Calculated properties

1. Ag2CaSnCl6 (R3): PBEsol V/N 25 Å^3/atom
2. ordered Al0.25In0.75Se2 (Cm): HSE06+D3(BJ) calculated energy gap 1.1 eV
3. KAcSeTe (R3m): PBEsol lowest ω_opt(Γ) (< 0 if imaginary) 80.35 cm⁻¹, ⟨ε∞⟩ 5.626, polarization-averaged long-wavelength refractive index 2.372, birefringence (ne − no) -0.335
4. ordered In0.5Ga0.25Al0.25Sb0.75As0.25 (P1), (001)-plane biaxial strain: -1%: r²SCAN V/N 30 Å^3/atom
5. K2NaI2Br (Immm): HSE06 mean nearest-neighbour (NN) distance of bromine for a coordination number of 6 3.341 Å
6. Ir3Au (R-3m): HSE06 calculated energy gap 0.0 eV
7. LuO3 (Cmcm), (001)-plane biaxial strain: +2%: PBEsol lowest ω_opt(Γ) (< 0 if imaginary) -206.9 cm⁻¹
8. Hg5MnSe2Te4 (P3m1): rMGGAC (remark: not the ground state) net spin moment 0.4 μB per atom